Computed values

HfO2 in the polar orthorhombic Pca2_1 structure with Mo replacing 12.5% of the cations and 6.25% of the cation sites left empty for charge compensation, unstressed, one Hf26Mo4O64 SQS, uniform polarization inversion, SA-type oxygen displacement across the cation planes, Pbcm structure on the path
functional: HSE06 on r2SCAN+rVV10 geometries
calculated energy gap (at the transition state): 3.17 eV

polar orthorhombic (Pca21) ZrO2 with La on 3.12% of the cation sites and Ta on 3.12% of the cation sites, stress-free, one quasi-random Zr30LaTaO64 cell, uniform polarization reversal through the tetragonal structure
functional: HSE06 on r2SCAN+rVV10 geometries
calculated energy gap (at the transition state): 5.46 eV

Er-doped monoclinic Hf0.5Zr0.5O2 (P21/c) with Er on 6.25% of cation sites and charge-compensating vacancies on 1.56% of O sites, epitaxially strained to the (001) plane of the polar phase at 0% biaxial strain, in its own lowest-energy orientation, single Hf15Zr15Er2O63 SQS
functional: HSE06 on r2SCAN+rVV10 geometries
remark: not checked against measurements; 4f levels left out
calculated energy gap (counting any defect levels): 5.27 eV

rock salt ZnO with Mg on 16.7% of the cation sites, stress-free, one quasi-random Zn40Mg8O48 cell
functional: PBEsol
remark: the same calculation in HSE06 missed its lab check
calculated energy gap (counting any defect levels): 1.26 eV

NaCl-type AlN with In substituting 4.17% of the cations, no applied stress, one SQS realization with cell contents Al46In2N48
functional: HSE06 on r2SCAN+rVV10 geometries
remark: this method missed its lab check
calculated energy gap (counting any defect levels): 5.79 eV

75% Zr-substituted polar orthorhombic HfO2 (Pca21) with layer-by-layer dopant filling of adjacent cation planes normal to a, Zr24Hf8O64 periodic cell, no epitaxial constraint, relaxed lattice
functional: HSE06 on r2SCAN+rVV10 geometries
calculated energy gap (counting any defect levels): 5.61 eV

a bilayer of WSSe (Se-W-S from the bottom) on MoSSe (Se-Mo-S from the bottom) in AbA CaC stacking, sites lettered from the bottom, anions in capitals, strained to a common lattice
functional: rev-vdW-DF2 with spin-orbit coupling
remark: not checked against measurements
calculated energy gap: 0.66 eV

Hf0.5Zr0.5O2:La (Pca2₁, 6.25% cation-site substitution, 1.56% of O sites vacant for charge balance), (111) layer biaxially strained by 0%, one Hf15Zr15La2O63 quasirandom cell, no configurational averaging
functional: HSE06 on r2SCAN+rVV10 geometries
remark: not checked against measurements
calculated energy gap (counting any defect levels): 5.01 eV

Al,Ta-codoped polar orthorhombic Hf0.5Zr0.5O2 (Pca2₁) with 6.25% Al and 6.25% Ta on the cation sites, no applied stress, one SQS realization with cell contents Hf14Zr14Al2Ta2O64
functional: HSE06
remark: not checked against measurements
calculated energy gap (counting any defect levels): 5.42 eV

Si-doped rocksalt AlN with Si on 6.25% of cation sites and charge-compensating cation vacancies on 2.08%, no applied stress, one SQS realization with cell contents Al44Si3N48
functional: HSE06 on r2SCAN+rVV10 geometries
remark: this method missed its lab check
calculated energy gap (counting any defect levels): 5.49 eV

polar orthorhombic (Pca21) HfO2 with Al on 12.5% of the cation sites and Nb on 12.5% of the cation sites, stress-free, one quasi-random Hf24Al4Nb4O64 cell, uniform polarization reversal with the polar and spacer layers swapping roles
functional: HSE06 on r2SCAN+rVV10 geometries
calculated energy gap (at the transition state): 4.72 eV

Be-doped wurtzite GaN with 18.8% cation substitution and compensating N vacancies on 6.25% of N sites, cell relaxed to zero stress, single Ga39Be9N45 SQS, lowest-energy polarization inversion path found with no imposed uniformity, 48 f.u.
functional: HSE06 on r2SCAN+rVV10 geometries
calculated energy gap (at the transition state): 2.39 eV